Relaxed structures from a DFT study of interstitial Cu at the threading screw (c-type) dislocation in ZnO (P63mc)

They can include metastable forms and reference structures, such as a clean host or a free molecule. Learned potentials proposed many of the starting structures, and made any amorphous part.

The defect in the dipole's cell (CuO336Zn336, charge +2, net moment 1 μB), relaxed in r2SCAN:
673
Lattice="17.7143 -19.567 2.6031 20.9673 19.567 -2.603 0 0 10.4225" pbc="T T T"
O 27.646 12.116 -1.506
O 18.046 12.108 -1.405
O 16.472 14.878 -1.412
O 21.229 12.133 -1.28
O 24.441 12.138 -1.314
O 19.621 14.967 -1.186
Zn 14.746 10.243 -1.053
O 22.841 14.957 -1.134
Zn 16.381 7.483 -0.851
Zn 27.699 10.245 -0.919
Zn 16.386 12.982 -0.861
O 21.215 17.772 -0.89
Zn 26.054 7.479 -0.753
Zn 17.998 10.237 -0.794
Zn 19.593 7.444 -0.66
Zn 21.216 10.257 -0.681
Zn 24.45 10.266 -0.72
Zn 26.09 13.047 -0.725
Zn 19.608 13.061 -0.664
Zn 17.969 4.656 -0.568
Zn 22.826 7.464 -0.623
Zn 22.843 13.056 -0.616
Zn 17.988 15.862 -0.581
Zn 24.435 4.682 -0.469
Zn 21.2 4.667 -0.446
Zn 21.231 15.847 -0.443
Cu 29.03 2.188 -0.28
O 32.335 1.827 -0.233
Zn 19.593 1.885 -0.206
Zn 22.81 1.89 -0.158
Zn 26.032 1.907 -0.222
O 5.136 4.66 -0.141
Zn 1.898 0.904 0.049
Zn 21.175 -0.897 0.142
Zn 5.128 0.893 0.058
Zn 34.057 0.887 0.137
Zn 37.345 0.894 0.081
O 9.769 2.134 0.15
O 8.308 4.782 0.065
Zn 14.586 -0.888 0.181
Zn 24.409 -0.884 0.248
Zn 8.318 0.848 0.162
O 33.999 4.611 0.165
O 29.127 -2.085 0.409
O 9.99 7.467 0.418
Zn 16.33 -3.666 0.517
Zn 27.623 -0.836 0.508
Zn 6.734 3.667 0.472
O 11.647 4.653 0.594
O 11.589 10.269 0.59
Zn 26.006 -3.665 0.668
Zn 11.535 1.534 0.735
O 30.762 4.564 0.696
O 30.918 -4.602 0.792
Zn 13.121 -3.594 0.844
Zn 8.279 6.578 0.847
O 13.209 7.472 0.789
Zn 32.475 3.573 0.874
Zn 9.828 3.924 0.908
O 29.238 7.415 0.926
O 14.802 10.274 0.926
Zn 27.583 -6.584 1.013
O 8.275 -4.622 1.065
O 13.442 1.997 1.069
O 14.825 4.698 1.139
O 16.417 7.47 1.127
O 27.631 10.229 1.059
O 16.405 13.083 1.113
Zn 11.559 -6.503 1.224
Zn 29.093 -3.927 1.183
O 32.686 -1.959 1.155
Zn 30.81 -1.75 1.155
O 9.95 -1.723 1.175
O 27.608 4.617 1.247
Zn 11.533 6.524 1.216
O 26.01 7.442 1.222
O 18.015 10.271 1.182
Zn 30.915 6.46 1.336
O 19.601 7.436 1.318
O 21.21 10.272 1.297
O 24.418 10.275 1.258
O 19.612 13.103 1.314
O 26.038 13.085 1.256
Zn 9.948 -9.325 1.368
Zn 30.85 -6.529 1.373
O 5.099 -4.617 1.376
O 17.979 4.611 1.411
O 22.81 7.447 1.357
Zn 13.131 9.333 1.398
O 22.82 13.091 1.361
O 18.004 15.926 1.398
Zn 9.968 -3.697 1.484
O 6.711 -1.813 1.548
O 29.159 1.695 1.529
O 21.195 4.621 1.533
O 24.418 4.624 1.511
Zn 29.302 9.303 1.533
O 21.221 15.9 1.535
Zn 8.347 -6.513 1.595
O 35.676 -1.754 1.631
Zn 14.739 12.125 1.565
Zn 32.53 -3.867 1.733
O 3.495 -1.807 1.7
O 16.337 1.767 1.671
Zn 13.137 3.822 1.651
Zn 14.744 6.583 1.658
Zn 16.361 9.343 1.709
Zn 27.663 12.078 1.733
O 19.568 1.809 1.775
O 22.794 1.819 1.823
O 25.987 1.824 1.766
Zn 29.298 3.788 1.773
Zn 27.672 6.549 1.75
Zn 26.051 9.329 1.808
Zn 17.987 12.123 1.829
Zn 16.375 14.911 1.817
Zn 17.958 6.518 1.912
Zn 19.591 9.319 1.893
Zn 22.822 9.336 1.932
Zn 24.447 12.133 1.919
Zn 6.758 -3.741 1.977
O 1.885 0.984 2.028
O 5.145 0.985 2.045
Zn 16.317 3.719 2.001
Zn 21.196 6.531 2.03
Zn 24.431 6.543 1.993
Zn 21.209 12.13 1.951
Zn 19.593 14.929 2.046
Zn 3.51 -3.73 2.138
O 17.917 -0.995 2.097
O 21.195 -0.976 2.125
O 37.296 0.998 2.054
Zn 22.836 14.917 2.098
O 14.555 -1.051 2.213
O 24.472 -0.969 2.234
Zn 8.264 -0.928 2.246
Zn 11.065 -0.659 2.231
O 8.361 1.009 2.161
O 33.921 1.092 2.155
Zn 19.558 3.737 2.203
Zn 22.8 3.749 2.25
Zn 26.053 3.773 2.159
Zn 34.024 -0.909 2.274
Zn 14.607 0.958 2.288
Zn 21.222 17.697 2.345
O 19.597 -14.904 2.395
O 19.568 -3.751 2.385
O 22.825 -3.741 2.446
Zn 5.126 -0.955 2.403
Zn 1.885 -0.946 2.441
Zn 37.314 -0.942 2.431
O 16.326 -14.906 2.471
O 16.312 -3.76 2.495
O 27.741 -0.997 2.505
Zn 30.263 0.539 2.516
Zn 17.931 0.943 2.471
Zn 21.16 0.953 2.539
O 6.757 3.758 2.462
O 17.964 -12.128 2.596
O 21.215 -12.112 2.578
O 19.586 -9.322 2.626
O 17.957 -6.533 2.605
O 21.201 -6.521 2.572
Zn 27.429 0.92 2.6
Zn 24.365 0.968 2.594
O 24.429 -12.07 2.711
O 16.342 -9.349 2.733
O 22.82 -9.298 2.677
O 24.451 -6.517 2.704
O 26.074 -3.734 2.655
O 11.543 1.105 2.67
O 14.704 -12.136 2.782
O 14.713 -6.587 2.798
O 13.072 -3.81 2.83
Zn 19.545 -1.832 2.824
Zn 3.518 1.833 2.76
Zn 35.697 1.843 2.814
O 8.347 6.57 2.823
O 26.071 -9.318 2.882
Zn 16.278 -1.813 2.851
Zn 22.795 -1.826 2.89
Zn 6.729 1.827 2.881
O 9.951 3.848 2.859
O 32.432 3.822 2.853
Zn 17.986 -15.869 2.959
Zn 21.218 -15.881 2.953
O 13.086 -9.344 2.993
O 27.675 -6.53 2.989
O 30.885 -1.152 3.043
Zn 14.757 -15.878 3.115
Zn 19.601 -13.077 3.15
O 11.449 -12.156 3.104
Zn 17.957 -4.628 3.123
Zn 21.177 -4.625 3.095
O 29.265 -3.77 3.145
Zn 26.023 -1.829 3.099
Zn 5.108 4.635 3.08
Zn 16.376 -13.079 3.249
Zn 22.814 -13.081 3.209
Zn 19.585 -7.445 3.228
O 11.483 -6.525 3.203
Zn 24.396 -4.627 3.227
Zn 9.823 1.916 3.186
O 11.595 6.498 3.198
Zn 17.991 -10.274 3.278
Zn 21.2 -10.26 3.254
O 9.877 -9.335 3.345
Zn 16.383 -7.469 3.334
Zn 22.794 -7.429 3.28
Zn 14.765 -4.687 3.305
Zn 34.15 4.686 3.339
O 30.839 6.481 3.318
Zn 24.395 -10.232 3.391
O 30.913 -6.492 3.352
Zn 13.19 -1.947 3.394
Zn 32.613 1.969 3.401
Zn 8.256 4.68 3.372
O 13.194 9.296 3.377
Zn 13.142 -13.092 3.494
Zn 14.763 -10.27 3.457
Zn 25.997 -7.458 3.488
O 9.765 -3.849 3.452
O 29.242 9.297 3.513
O 14.803 12.109 3.544
Zn 13.157 -7.469 3.625
O 8.248 -6.56 3.574
Zn 27.549 -4.675 3.576
Zn 29.166 -1.9 3.645
O 13.133 3.576 3.618
O 14.78 6.456 3.632
Zn 9.918 7.443 3.638
Zn 27.633 -10.244 3.658
O 32.515 -3.658 3.692
O 29.089 3.872 3.695
O 27.59 6.57 3.725
O 16.402 9.285 3.686
O 27.628 12.1 3.711
Zn 11.546 -10.288 3.774
Zn 29.235 -7.441 3.804
Zn 11.54 -4.635 3.796
Zn 11.471 4.638 3.848
O 26.012 9.333 3.784
Zn 11.525 10.245 3.825
O 18.031 12.1 3.805
O 16.456 14.901 3.789
O 11.346 -1.386 3.948
Zn 30.92 4.616 3.92
O 17.993 6.462 3.89
O 19.618 9.286 3.869
O 22.821 9.308 3.91
O 21.226 12.127 3.931
O 24.435 12.148 3.897
Zn 9.946 -7.468 3.991
Zn 30.831 -4.659 4.009
O 6.682 -3.651 3.966
O 30.711 1.55 4.013
O 16.363 3.642 3.978
O 21.209 6.48 4.007
O 24.412 6.486 3.972
Zn 13.113 7.435 4.039
O 19.625 14.947 4.027
O 3.47 -3.673 4.117
O 26.011 3.664 4.145
Zn 29.311 7.446 4.141
O 22.845 14.957 4.078
O 8.191 -0.792 4.227
O 19.582 3.675 4.18
O 22.801 3.677 4.227
Zn 14.741 10.23 4.16
Zn 8.272 -4.77 4.347
Zn 9.559 -2.152 4.321
O 34.062 -0.801 4.268
O 14.595 0.838 4.285
Zn 12.738 1.721 4.347
Zn 14.673 4.602 4.329
Zn 27.686 10.232 4.3
Zn 16.373 13.005 4.332
O 21.234 17.758 4.325
Zn 32.373 -1.824 4.404
O 1.866 -0.885 4.42
O 5.072 -0.875 4.382
O 37.314 -0.877 4.408
O 17.925 0.888 4.447
Zn 16.337 7.426 4.356
Zn 17.976 10.224 4.411
O 21.177 0.897 4.516
Zn 27.565 4.817 4.531
Zn 19.57 7.437 4.548
Zn 26.018 7.509 4.467
Zn 21.203 10.251 4.531
Zn 24.433 10.279 4.494
Zn 19.599 13.043 4.547
Zn 26.084 13.057 4.488
Zn 5.107 -4.653 4.602
O 27.525 0.843 4.551
O 24.398 0.894 4.57
Zn 28.889 2.2 4.605
Zn 17.919 4.637 4.646
Zn 22.806 7.465 4.591
Zn 22.834 13.057 4.597
Zn 17.986 15.827 4.644
O 3.564 1.885 4.74
Zn 24.403 4.68 4.737
O 16.343 -1.878 4.839
O 19.592 -1.871 4.805
Zn 35.667 -1.86 4.835
Zn 16.22 1.851 4.798
O 35.806 1.928 4.785
Zn 21.172 4.664 4.764
Zn 21.23 15.837 4.769
O 17.966 -15.798 4.937
O 21.222 -15.81 4.933
Zn 3.485 -1.877 4.939
Zn 6.688 -1.871 4.87
O 22.857 -1.868 4.87
O 6.852 1.867 4.864
Zn 19.526 1.879 4.998
O 14.712 -15.782 5.086
O 19.6 -13.028 5.127
O 17.96 -4.647 5.102
O 21.216 -4.642 5.074
O 26.16 -1.852 5.083
O 10.188 1.883 5.118
Zn 22.764 1.894 5.069
Zn 25.958 1.927 5.103
O 5.175 4.652 5.063
O 16.349 -13.024 5.225
O 22.838 -13.024 5.189
O 21.217 -10.229 5.233
O 19.593 -7.438 5.206
O 24.481 -4.633 5.209
O 17.984 -10.251 5.255
O 16.376 -7.484 5.31
O 22.839 -7.423 5.258
O 14.783 -4.778 5.283
Zn 17.963 -0.89 5.32
Zn 1.942 0.906 5.255
Zn 5.186 0.894 5.273
Zn 37.414 0.906 5.268
O 8.426 4.654 5.342
O 34.177 4.821 5.317
Zn 17.989 -17.722 5.361
O 14.727 -10.229 5.434
O 24.448 -10.217 5.367
O 13.32 -2.133 5.37
Zn 21.2 -0.897 5.352
Zn 24.448 -0.887 5.447
Zn 14.766 -0.846 5.393
Zn 8.526 0.885 5.363
Zn 34.279 0.873 5.359
O 32.84 2.196 5.351
O 13.106 -12.988 5.465
O 26.076 -7.44 5.464
O 27.711 -4.636 5.545
Zn 19.606 -14.933 5.628
O 27.692 -10.244 5.635
O 13.092 -7.465 5.607
Zn 19.582 -3.676 5.619
O 29.501 -1.778 5.649
O 10.007 7.453 5.616
Zn 16.384 -14.93 5.72
Zn 16.351 -3.664 5.707
Zn 22.811 -3.679 5.677
Zn 27.719 -0.834 5.702
Zn 6.76 3.662 5.703
Zn 18.001 -12.129 5.831
Zn 21.208 -12.115 5.81
O 11.485 -10.269 5.755
O 29.312 -7.45 5.783
Zn 17.984 -6.48 5.83
Zn 21.197 -6.479 5.807
O 11.44 -4.652 5.793
O 11.641 4.649 5.819
O 11.59 10.255 5.803
Zn 19.598 -9.298 5.859
Zn 22.803 -9.286 5.915
Zn 24.42 -6.48 5.938
Zn 26.029 -3.663 5.912
Zn 11.549 -1.547 5.944
Zn 31.054 1.55 5.909
O 30.806 4.648 5.915
Zn 14.787 -12.106 5.999
Zn 24.397 -12.097 5.959
Zn 16.399 -9.332 5.966
O 9.871 -7.471 5.974
Zn 14.802 -6.582 6.049
O 30.933 -4.658 5.982
Zn 8.336 6.489 6.041
O 13.199 7.448 6.014
Zn 26.025 -9.311 6.114
Zn 13.257 -3.927 6.122
Zn 9.971 3.581 6.051
Zn 32.649 3.998 6.127
O 29.231 7.463 6.126
O 14.8 10.255 6.137
Zn 13.158 -9.331 6.222
Zn 27.636 -6.513 6.213
Zn 11.557 -12.135 6.344
O 8.255 -4.699 6.322
Zn 29.252 -3.689 6.302
O 9.644 -1.999 6.265
O 14.806 4.614 6.301
O 16.401 7.439 6.332
O 27.64 10.28 6.28
O 16.431 13.022 6.31
Zn 11.547 -6.527 6.405
O 32.545 -1.863 6.416
O 13.13 1.713 6.415
O 26.009 7.476 6.444
O 18.018 10.24 6.388
O 29.152 1.953 6.541
O 27.607 4.691 6.502
Zn 11.52 6.493 6.454
Zn 30.909 6.541 6.545
O 19.606 7.43 6.527
O 21.215 10.271 6.51
O 24.419 10.29 6.471
O 19.619 13.095 6.527
O 26.05 13.106 6.467
Zn 9.95 -9.333 6.574
Zn 30.844 -6.534 6.611
O 5.099 -4.607 6.582
O 17.982 4.616 6.628
O 22.816 7.448 6.569
Zn 13.132 9.312 6.608
O 22.828 13.097 6.574
O 18.01 15.92 6.631
Zn 13.112 3.687 6.717
O 21.209 4.619 6.744
O 24.431 4.621 6.717
Zn 29.305 9.343 6.746
O 21.232 15.901 6.747
Zn 8.335 -6.584 6.843
Zn 9.941 -3.828 6.844
Zn 32.483 -3.799 6.839
O 6.744 -1.768 6.843
O 35.71 -1.813 6.82
O 16.371 1.812 6.795
Zn 14.733 6.505 6.83
Zn 14.746 12.107 6.764
O 3.509 -1.804 6.92
Zn 16.357 9.314 6.91
Zn 30.873 -1.067 6.965
O 19.586 1.814 6.979
O 22.832 1.817 7.047
Zn 29.307 3.842 6.96
Zn 27.677 6.61 6.983
Zn 26.061 9.366 7.024
Zn 18.009 12.085 7.04
Zn 16.425 14.824 7.03
O 26.099 1.8 7.072
Zn 17.958 6.522 7.12
Zn 19.601 9.31 7.103
Zn 22.83 9.337 7.143
Zn 24.462 12.15 7.13
Zn 6.759 -3.718 7.176
O 1.951 0.979 7.236
O 37.435 0.979 7.249
Zn 16.319 3.74 7.223
Zn 21.202 6.529 7.24
Zn 24.44 6.543 7.2
Zn 21.221 12.129 7.163
O 18.039 -17.665 7.337
O 17.948 -0.98 7.307
O 21.211 -0.97 7.334
O 5.198 0.996 7.256
O 34.37 0.959 7.326
Zn 19.61 14.922 7.256
Zn 22.854 14.926 7.309
Zn 3.513 -3.728 7.357
O 14.723 -1.016 7.395
O 24.47 -0.97 7.427
Zn 34.061 -0.965 7.448
O 8.553 1.052 7.395
Zn 19.567 3.74 7.407
Zn 26.07 3.767 7.364
Zn 8.463 -0.955 7.469
Zn 12.025 0.628 7.459
O 31.446 0.743 7.55
Zn 14.817 0.922 7.483
Zn 22.815 3.749 7.466
Zn 21.24 17.702 7.549
O 19.629 -14.902 7.607
O 19.586 -3.742 7.598
Zn 37.32 -0.953 7.622
Zn 5.139 -0.942 7.63
O 16.376 -14.89 7.698
O 16.332 -3.755 7.697
O 22.835 -3.739 7.655
Zn 1.895 -0.947 7.654
O 27.768 -0.946 7.707
Zn 17.948 0.959 7.667
Zn 21.184 0.959 7.744
Zn 27.826 1.054 7.72
O 6.779 3.759 7.682
O 17.992 -12.117 7.809
O 21.239 -12.117 7.789
O 19.603 -9.321 7.837
O 17.974 -6.528 7.811
O 21.214 -6.524 7.784
Zn 24.438 0.967 7.788
O 24.474 -12.118 7.933
O 16.371 -9.32 7.942
O 22.841 -9.313 7.892
O 24.456 -6.514 7.916
O 26.078 -3.712 7.889
O 11.536 -1.131 7.892
O 14.768 -12.055 7.978
O 14.738 -6.569 8.026
Zn 19.569 -1.823 8.041
Zn 3.572 1.841 7.97
Zn 6.826 1.811 8.029
O 10.019 3.8 8.039
O 8.364 6.578 8.015
O 26.076 -9.332 8.09
O 13.133 -3.855 8.073
Zn 16.355 -1.825 8.125
Zn 22.807 -1.823 8.1
Zn 35.924 1.848 8.105
Zn 32.935 1.963 8.094
O 32.498 3.828 8.099
Zn 18.018 -15.871 8.174
Zn 21.248 -15.882 8.162
O 13.099 -9.317 8.203
O 27.677 -6.554 8.187
Zn 14.787 -15.875 8.306
O 11.476 -12.11 8.331
Zn 17.979 -4.627 8.324
Zn 21.191 -4.627 8.305
O 29.288 -3.781 8.282
Zn 26.039 -1.781 8.274
Zn 5.132 4.628 8.303
Zn 19.621 -13.077 8.362
Zn 22.833 -13.092 8.424
Zn 19.597 -7.445 8.438
O 11.483 -6.5 8.388
Zn 24.405 -4.623 8.443
Zn 13.262 -1.925 8.421
O 11.595 6.514 8.434
Zn 16.396 -13.061 8.451
Zn 18.006 -10.267 8.493
Zn 21.213 -10.265 8.466
Zn 22.806 -7.44 8.49
Zn 8.323 4.674 8.509
O 30.83 6.438 8.529
Zn 24.415 -10.269 8.596
O 9.879 -9.294 8.556
Zn 16.409 -7.454 8.562
O 30.905 -6.505 8.591
Zn 14.828 -4.683 8.59
Zn 9.908 1.938 8.6
Zn 34.218 4.684 8.621
O 13.197 9.318 8.587
Zn 13.218 -12.949 8.732
Zn 14.79 -10.212 8.677
Zn 26 -7.469 8.689
Zn 27.581 -4.686 8.722
O 13.32 3.837 8.685
O 29.247 9.283 8.725
O 14.81 12.124 8.747
Zn 13.16 -7.441 8.826
O 8.296 -6.461 8.817
O 32.573 -3.821 8.824
O 9.942 -3.589 8.812
Zn 29.058 -1.949 8.847
O 14.832 6.549 8.81
Zn 27.634 -10.264 8.867
O 29.201 3.617 8.95
Zn 9.917 7.446 8.859
O 16.418 9.326 8.89
Zn 11.551 -10.238 8.989
Zn 29.227 -7.456 9.021
Zn 11.607 -4.643 9.048
Zn 11.544 4.624 9.021
O 27.633 6.505 8.958
O 26.033 9.315 8.999
Zn 11.523 10.245 9.034
O 30.913 -1.268 9.07
Zn 30.969 4.582 9.135
O 18.012 6.478 9.102
O 19.631 9.291 9.082
O 22.83 9.309 9.121
Zn 9.963 -7.434 9.225
Zn 30.824 -4.651 9.211
O 6.714 -3.642 9.155
O 11.747 1.364 9.171
O 16.403 3.647 9.212
O 21.225 6.483 9.218
O 24.429 6.485 9.177
Zn 13.132 7.452 9.23
O 3.492 -3.669 9.334
O 26.033 3.673 9.344
O 19.615 3.676 9.386
O 22.828 3.681 9.443
Zn 29.328 7.439 9.372
Zn 6.735 -7.422 9.543
Zn 8.395 -4.608 9.516
Zn 10.307 -1.728 9.531
O 8.472 -0.834 9.468
O 34.124 -0.809 9.459
Zn 31.147 0.559 9.464
O 14.907 0.785 9.463
Zn 13.53 2.139 9.549
Zn 32.687 -2.085 9.601
O 1.892 -0.887 9.634
O 5.15 -0.884 9.607
O 37.333 -0.87 9.608
O 18.019 0.877 9.645
Zn 14.806 4.762 9.588
O 21.222 0.891 9.722
Zn 27.659 4.716 9.695
Zn 5.148 -4.63 9.816
O 24.444 0.883 9.769
O 27.729 0.886 9.768
Zn 6.846 -1.851 9.974
O 19.562 -1.872 10.023
O 3.512 1.886 9.95
O 6.752 1.884 10.016
O 21.243 -15.804 10.142
Zn 3.534 -1.867 10.14
O 16.264 -1.867 10.109
O 22.831 -1.869 10.083
Zn 35.707 -1.852 10.065
Zn 16.396 1.87 10.122
O 35.665 1.886 10.08
O 17.995 -15.799 10.156
O 14.74 -15.8 10.303
O 19.6 -13.019 10.34
O 17.928 -4.643 10.307
O 21.193 -4.643 10.285
O 26.098 -1.839 10.267
O 16.349 -13.012 10.433
O 22.837 -13.031 10.402
O 21.207 -10.228 10.444
O 19.573 -7.432 10.417
O 24.448 -4.639 10.422
O 12.938 -1.889 10.351
O 17.966 -10.232 10.47
O 16.331 -7.442 10.537
O 22.821 -7.426 10.467
Zn 17.921 -0.893 10.536
Zn 18.08 -17.72 10.586
O 24.433 -10.232 10.571
O 14.672 -4.66 10.559
O 13.119 -13.007 10.709
O 14.719 -10.225 10.654
O 26.035 -7.479 10.666
O 27.614 -4.744 10.703
Zn 19.631 -14.922 10.838
O 27.689 -10.242 10.848
O 13.073 -7.46 10.806
Zn 19.559 -3.679 10.829
Zn 16.412 -14.914 10.911
Zn 22.788 -3.681 10.889
Zn 18.001 -12.114 11.041
Zn 21.213 -12.113 11.022
O 11.478 -10.276 10.967
O 29.301 -7.442 11.004
Zn 21.183 -6.48 11.017
O 11.448 -4.655 11.019
Zn 19.591 -9.294 11.071
Zn 22.798 -9.29 11.121
Zn 17.968 -6.473 11.05
Zn 24.403 -6.485 11.146
Zn 14.799 -12.095 11.23
Zn 24.407 -12.114 11.157
Zn 16.382 -9.299 11.181
O 9.881 -7.46 11.2
Zn 14.743 -6.501 11.247
Zn 26.007 -9.34 11.326
Zn 13.148 -9.317 11.437
Zn 11.547 -12.143 11.548
O 17.973 -17.676 12.566
